When NaLiPdSe2 (No. 36) is calculated with r²SCAN, the Li NQCC (absolute value) is 0.083 MHz and the highest nuclear quadrupole resonance frequency of lithium is 0.042 MHz. When Rb3SmHo2Te6 (No. 12) is calculated with HSE (remark: 4f levels left out), the calculated bandgap is 1.93 eV. We ran r²SCAN on Au6InGa (No. 123) and found that its volume-normalized absorption cross section of a small nanosphere in water (400–700 nm) is 23 μm²/μm³ and its volume-normalized absorption cross section of a small nanosphere in water (700–1350 nm) is 2.9 μm²/μm³. When EuGe2I6 (No. 12) is calculated with r2SCAN+rVV10, the electron band mass is 0.53 m_e. We ran HSE on BaAg5S4 (P-1) and found that its largest absolute integrated magnetization in any S atomic sphere is 0.21 μB and its largest absolute integrated magnetization in any Ag atomic sphere is 0.11 μB. We ran r²SCAN on Rb2CrTe3O12 (No. 166) and found that its ΔEf is -1.48 eV per atom. We ran r2SCAN+rVV10 shifted to the HSE06 gap on NaTl3Np3S8 (R-3m) and found that its calculated energy difference ΔE (absorption onset minus band gap) is 0.43 eV, its direct absorption onset at α = 10 μm⁻¹ is 2.98 eV, its direct absorption coefficient at 589 nm is 0.00 per μm and its limiting efficiency of a 0.5-micrometre-thick solar cell based on the direct absorption spectrum is 13.0 %. We ran r2SCAN+rVV10 on C24H16Cl4I2N4O4Ru2 (No. 2) and found that its splitting of the top two valence bands is 0.00 eV.